Calculated properties

[the study of doping limits (r²SCAN, against HSE06's band edges)] Cu2B2SeS3 in C2: EC − EF at the n-type doping limit = 1.68 eV, p-type dopability limit above the valence band edge = -0.70 eV, larger of the n-type and p-type doping limits = 1.68 eV
[the study of doping limits (r²SCAN, against HSE06's band edges)] orthorhombic Sn2Sr3O7 in Cmcm: EC − EF at the n-type doping limit = -0.22 eV, p-type dopability limit above the valence band edge = 1.11 eV
[the study of doping limits (r²SCAN, against HSE06's band edges)] Tl2Ca3Cl8 in R-3m: EC − EF at the n-type doping limit = 1.75 eV
[the study of doping limits (r²SCAN, against HSE06's band edges)] hexagonal CuNaTe in P63/mmc: EC − EF at the n-type doping limit = 1.41 eV, p-type dopability limit above the valence band edge = -0.99 eV
[the study of doping limits (r²SCAN, against HSE06's band edges)] brookite titanium dioxide in Pbca: EC − EF at the n-type doping limit = -0.50 eV, p-type dopability limit above the valence band edge = 1.63 eV, lesser of the p-type doping limit above EV and the n-type doping limit below EC = -0.50 eV
[the study of doping limits (r²SCAN, against HSE06's band edges)] orthorhombic Cu2GeSe2S in Cmc21: EC − EF at the n-type doping limit = 0.20 eV, p-type dopability limit above the valence band edge = -0.29 eV
[the study of doping limits (r²SCAN, against HSE06's band edges)] La3BiS6 in R-3: EC − EF at the n-type doping limit = 1.34 eV
[the study of doping limits (r²SCAN+rVV10, against HSE06's band edges)] tetragonal Ag2BaGeS4 in I-42m: EC − EF at the n-type doping limit = 0.92 eV